We ran transition-state theory on optB88-vdW//r²SCAN+rVV10 on the reaction [C3H8Si]H* + RuO4 → [C3H8Si]ORuO2(OH)* at a full inhibitor layer of (dimethylamino)trimethylsilane (bound by SiMe3(NMe2) + H* → SiC3H9* + C2H7N; 0.7 per nm²) on methylated amorphous SiO2 (a model of SiOCH), with 2.8 Si-CH3 and 1.4 OH per nm² (1.45 nm² cell, gas at 10 Pa) (remark: not checked against measurements; an unconfirmed saddle; one patch of a glass that a learned potential made; the slab may have a lower form; with estimated vibrations) and found that its activation energy for reaction out of the adsorbed state from the Arrhenius equation at 250 °C is 1.30 eV, its log k (base 10, k in s⁻¹) for the surface reaction from the adsorbed state at 250 °C is -0.8, its log10 of the backward rate constant (s⁻¹) at 250 °C is 1.0 and its log10 of the forward rate per site in s⁻¹ at 250 °C, ignoring the reverse reaction is -6.3.

We ran transition-state theory on optB88-vdW//r²SCAN+rVV10 on the reaction Ru(C6H6)(chd) → Ru(C6H6)* + chd (Ru(C6H6)(chd) = (benzene)(1,3-cyclohexadiene)ruthenium) on NH<sub>2</sub>/NH-terminated amorphous Si<sub>3</sub>N<sub>4</sub> (4.3 NH<sub>2</sub>/nm², 4.3 NH/nm²) (10 Pa gas pressure, 1.16 nm² cell) (remark: r2SCAN+rVV10 missed its lab check on sticking probabilities; a lower path may exist; an upper limit; from a constrained structure, not a true saddle; its edge-sharing tetrahedra may be unusually reactive; one patch of a glass that a learned potential made; the slab has a lower form; with estimated vibrations) and found that its activation energy for reaction out of the adsorbed state from the Arrhenius equation at 250 °C is 2.44 eV, its log k (base 10, k in s⁻¹) for the surface reaction from the adsorbed state at 250 °C is -10.2 and its log10 of the reactive sticking coefficient at 250 °C is -19.2.

When the reaction Hf(NMe2)4 → C8H23HfN4* + H* (by C-H scission; Hf(NMe2)4 = tetrakis(dimethylamido)hafnium) at a full inhibitor layer of 1,3-diisopropylimidazol-2-ylidene (bound by IiPr → C9H15N2* + ½ H2; 1.3 per nm²), less one molecule per cell, on clean (110) surface of tungsten (10 Pa gas pressure, 1.48 nm² cell) is calculated with transition-state theory on r²SCAN+rVV10 (remark: not checked against measurements; an unconfirmed saddle; with estimated vibrations), the activation energy for reaction out of the adsorbed state from the Arrhenius equation at 250 °C is 0.35 eV, the lg(A/s⁻¹) for the forward reaction of the adsorbed reactant, T = 250 °C is 13.1, the log k (base 10, k in s⁻¹) for the surface reaction from the adsorbed state at 250 °C is 9.8, the log10 of the backward rate constant (s⁻¹) at 250 °C is 0.5 and the log10 of the reactive sticking coefficient at 250 °C is 0.0.

We ran transition-state theory on optB88-vdW//r²SCAN+rVV10 on the reaction [C4H9O3P]H* + MoOCl4 → [C4H9O3P]MoOCl3* + HCl at a full inhibitor layer of butylphosphonic acid (bound by BuPO3H2 + OH* → PC4H10O3* + H2O; 5.4 per nm²), less one molecule per cell, on a-Al<sub>2</sub>O<sub>3</sub> (7.2 OH/nm²) (10 Pa gas pressure, 1.11 nm² cell) (remark: not checked against measurements; one patch of a glass that a learned potential made; the reference layer relaxed to a lower form; the slab has a lower form; with estimated vibrations) and found that its activation energy for reaction out of the adsorbed state from the Arrhenius equation at 400 °C is 1.04 eV, its log k (base 10, k in s⁻¹) for the surface reaction from the adsorbed state at 400 °C is 4.2 and its log10 of the reactive sticking coefficient at 400 °C is -5.2.

When the reaction [C2H3O2]* + Ru(chd)(CO)3 → [C2H3O2]Ru(chd)(CO)2* + CO (Ru(chd)(CO)3 = tricarbonyl(1,3-cyclohexadiene)ruthenium) at a full inhibitor layer of acetic acid (bound by AcOH → C2H3O2* + ½ H2; 7.6 per nm²) on clean (0001) surface of ruthenium (10 Pa gas pressure, 1.57 nm² cell) is calculated with transition-state theory on rev-vdW-DF2//r²SCAN+rVV10 (remark: not checked against measurements; an unconfirmed saddle; with estimated vibrations), the activation energy for reaction out of the adsorbed state from the Arrhenius equation at 250 °C is 2.26 eV, the log k (base 10, k in s⁻¹) for the surface reaction from the adsorbed state at 250 °C is -11.5, the log10 of the backward rate constant (s⁻¹) at 250 °C is 7.2 and the log10 of the reactive sticking coefficient at 250 °C is -27.0.